r²SCAN+D3(BJ)-ATM predicts that neutral Zn_i in MgZn5S5Te (space group P3m1, no. 156) (48-atom supercell, referenced to the pure elements) has an E_form of 2.11 eV.
DFT-HSE06 predicts that an Y5N(11-20) slab (space group R-3m, no. 166) (3.5 Å thick film) has an average DOS within approximately ±0.2 eV of the Fermi level of 1.048 states/eV per atom.
DFT-PBEsol gives Fe3Ni3Pd2 (space group Cmmm) a mean bond length at the Ni site for 12-fold coordination of 2.562 Å.
MGGAC gives dichromium carbide (space group R-3m, no. 166) an average DOS within approximately ±0.2 eV of the Fermi level of 0.807 states/eV per atom and a mean magnitude of the group velocity on the Fermi surface of 3.204 10⁵ m/s.
r²SCAN+SOC predicts that Ta substituting for Zr (next to 8 In and 4 Zr) in Zr4AuIn3 (space group P4/mmm) (1 in 16) (remark: doubtful: it includes the strain energy of another functional's geometry) has a ΔE_sub of 1.38 eV.
PBEsol+DMFT gives Sc3TiCo16Au4 (space group P-43m, no. 215) a largest paramagnetic-state d-shell local moment at long times of 0.829 Bohr magnetons, a maximum short-time (τ = 0) d-shell moment of 1.630 Bohr magnetons and a quasiparticle mass renormalisation of 2.384.
r²SCAN+SOC gives the (001) surface of AgInSn3 (space group C2/m) (5.8 Å film) (remark: doubtful) an average DOS within approximately ±0.2 eV of the Fermi level of 0.377 states/eV per atom.
DFT-r2SCAN gives a neutral Pt vacancy (next to 3 Co, 7 Ni and 2 Pt) in Co2Pt3Ni4 (space group C2/m) (36-atom cell) an average DOS within approximately ±0.4 eV of the Fermi level of 0.905 states/eV per atom, a degree of spin polarisation around EF of -67.25 %, a cell spin magnetic moment of 32.54 Bohr magnetons and a maximum local spin moment of 2.118 Bohr magnetons.
DFT-HSE06 predicts that Sn_Al (site 3 of 4) in Al4Hf2ZrC6 (space group R3m, no. 160) (1-in-16 replacement) has an average DOS within approximately ±0.4 eV of the Fermi level of 0.073 states/eV per atom.
DFT-r2SCAN predicts that neutral V_Si in Ba3SiO (space group Imma, no. 74) (supercell of 30 atoms) has a mean radial shift ⟨Δr⟩ of the defect's first neighbours (negative if inward) of -0.157 Å and a displacement d_max of the most displaced host atom of 0.253 Å.
DFT-PBEsol gives Ni_In in rock-salt indium phosphide (1-in-16 replacement) an average DOS within approximately ±0.4 eV of the Fermi level of 0.465 states/eV per atom.
DFT-PBEsol predicts that Ge_Al in FeGa4Al (space group I4/mcm, no. 140) (1-in-4 replacement) has a ΔE_sub of 0.18 eV.
revTPSS gives gallium phosphide (space group P42/mnm, no. 136) (remark: doubtful: it includes the strain energy of another functional's geometry) a heat of formation of -0.30 eV/atom. When GaP (cubic, F-43m) is measured, the formation enthalpy is -102 kJ/mol.
DFT-HSE06 gives BiAlTe3 (space group P21/m) a volume per atom of 38.1 Å³/atom.
optB88-vdW predicts that a Sr2Ca6Ir(111) slab (space group Fm-3m, no. 225) (6.5 Å thick film) (remark: doubtful: it includes the strain energy of another functional's geometry) has a γ_surf of 0.51 J m-2.
DFT-HSE06 predicts that neutral Zn_Zr in Hf3Zr3ZnBi2 (space group P31m, no. 157) (27-atom supercell, referenced to the pure elements) (remark: doubtful: it includes the strain energy of another functional's geometry) has an E_form of 2.00 eV.
r²SCAN+D3(BJ) predicts that a two-dimensional (2D) nanosheet of PbMnBr4 (space group P2/m, no. 10) (thickness 1 layer) has a cleavage energy Ecl of 0.19 J m-2.
DFT-r2SCAN gives neutral Pt_La (next to 3 Pt) in La8IrPt5 (space group I-4, no. 82) (28-atom supercell, referenced to the pure elements) an E_form of 0.86 eV.
DFT-PBEsol gives InGa3Al2N6 (space group Pmm2) an incompressibility of 181 GPa.
WC gives MgLaCuGa2 (space group I-4m2) an average DOS within approximately ±0.2 eV of the Fermi level of 0.471 states/eV per atom.
PET-OMAD-S (machine-learned potential) gives Y4Zn3Sn (space group R-3m, no. 166) a volume per atom of 22.8 Å³/atom.
DFT-HSE06 gives W_Lu (site 2 of 2) in X1-LSO (1-in-8 replacement) a ΔE_sub of 7.80 eV.
DFT-r2SCAN predicts that KLiTa2O6 (space group R3, no. 146) (remark: doubtful) has an orientationally averaged effective hole mass (harmonic average) of 1.916 m_0.
DFT (LDA) gives neutral B_i in ScRhZn4 (space group F-43m, no. 216) (24-atom supercell, referenced to the pure elements) an E_form of 3.00 eV.
r²SCAN+D4 gives a La5GaSe4(100) slab (space group I4/m, no. 87) (9.6 Å thick film) an E_vac − EF of 2.50 eV.
DFT-r2SCAN gives Cr_Co in L12 TaCo3 (space group Pm-3m, no. 221) (1-in-24 replacement) a degree of spin polarisation around EF of -61.35 % and a maximum local spin moment of 2.651 Bohr magnetons.
r²SCAN+SOC gives neutral Mg_Rh (site 4 of 4) in Mg3LaRh8 (space group Cm, no. 8) (supercell of 36 atoms) an average DOS within approximately ±0.4 eV of the Fermi level of 0.770 states/eV per atom.
DFT (LDA) gives a dimanganese arsenide(110) slab (space group F-43m, no. 216) (9.7 Å thick film) (remark: doubtful) an E_vac − EF of 4.73 eV.
DFT-HSE06 gives a neutral Ca-on-Pt antisite (5-fold site) in Ca2Pt3CuAl4 (space group P-4m2) (30-atom cell, from the pure elements) (remark: doubtful: it includes the strain energy of another functional's geometry) an E_form of 4.54 eV.
GW (G0W0 from r²SCAN) predicts that Ca substituting for Sr (9-fold site) in SrGe2 (space group Pnma) (1 in 8) has a calculated max. energy gap near EF of 0.897 eV and a calculated energy gap between occupied and unoccupied states of 0.897 eV.
DFT-HSE06 gives Sb_Ru (site 2 of 3) in Ca2Ru3O8 (space group P1, no. 1) (1-in-6 replacement) a calculated max. energy gap near EF of 1.018 eV, a calculated energy gap between occupied and unoccupied states of 1.018 eV, a cell spin magnetic moment of 5 Bohr magnetons and a maximum local spin moment of 1.249 Bohr magnetons.
DFT-HSE06 gives a Fe4CoPt2Ni(110) slab (space group P4mm, no. 99) (3.8 Å thick film) (remark: doubtful) an E_vac − EF of 4.54 eV.